LiBa3Os2O9 in P63/mmc, (10-10) surface | r2SCAN | surface energy 0.63 J/m²
Ti$_3$CrTe$_6$ in R$\bar{3}$, (11$\bar{2}$0) slab | r2SCAN | surface energy 0.43 J/m²
rock-salt SnTe, (210) slab | r2SCAN+rVV10 | surface energy 0.39 J/m²
Tl$_5$Ag$_2$Na$_5$ in R$\bar{3}$m, (01$\bar{1}$8) slab | r2SCAN (remark: perhaps lowered by a distortion) | surface energy 0.37 J/m²
PbSe in Pm$\bar{3}$m, (100) slab | r2SCAN+rVV10 | surface energy 0.84 J/m²
Cu2ZnIn2S5 in C2221, (111) surface | r2SCAN (remark: may be polar) | surface energy 0.59 J/m²
imiterite HgAg$_2$S$_2$, (001) slab | r2SCAN+rVV10 (remark: perhaps lowered by a distortion) | surface energy 0.51 J/m²
trirutile NiSb$_2$O$_6$, (100) slab | r2SCAN+U | surface energy 1.48 J/m²
UNa$_4$O$_5$ in I4/m, (001) slab | r2SCAN+rVV10 | surface energy 0.71 J/m²
CrZnO$_4$ in Cmcm, (011) slab, treated as non-magnetic | r2SCAN | surface energy 0.42 J/m²
LiSrIn4 in Immm, (001) surface | r2SCAN | surface energy 0.73 J/m²
HfMoC2 in P63/mmc, (10-12) surface | r2SCAN | surface energy 2.67 J/m²